Calculated properties

Compound, Case, Method, Remark, "Log10 of the net rate per site in s⁻¹, ignoring competing reactions (150 °C)", "Log10 of the net rate per site in s⁻¹, ignoring competing reactions (250 °C)", "Log10 of the net rate per site in s⁻¹, ignoring competing reactions (350 °C)"
amorphous SiO2 surface bearing 4.1 OH groups per nm², "reaction [C5H15N2Si]* + Ru(tmm)(CO)3 → [C5H15N2Si]Ru(tmm)(CO)2* + CO (Ru(tmm)(CO)3 = tricarbonyl(trimethylenemethane)ruthenium) at a full inhibitor layer of tris(dimethylamino)(methyl)silane (bound by SiMe(NMe2)3 + H* → SiC5H15N2* + C2H7N; 1.4 per nm²), supercell area 1.45 nm², p_gas = 10 Pa", transition-state theory on rev-vdW-DF2//r2SCAN+rVV10, not checked against measurements; an unconfirmed saddle; one patch of a glass that a learned potential made; the slab has a lower form; with estimated vibrations, -19.6, -16.2, -13.8